Simulation summary

* ilmenite-type MgSnO3 (R-3): r2SCAN ΔHf -2.31 eV atom⁻¹